Calculated properties

## SnGe$_3$Se$_4$ (space group #6), +2% [100] uniaxial strain
r2SCAN meta-GGA results
remark: doubtful
reciprocal of the direction-averaged inverse hole effective mass: 0.389 m_e

## In$_2$ClBr, atomically thin sheet, ε$_{biax}$ = +2% in plane
DFT (PBEsol) results
calculated smallest direct gap: 2.173 eV